[AM05] ScSb5Se6Te3, As substituting for Te (site 3 of 3) in a sheet, 1 in 9: theoretical largest energy gap near the Fermi level = 0.909 eV, theoretical occupied-unoccupied gap = 0.000 eV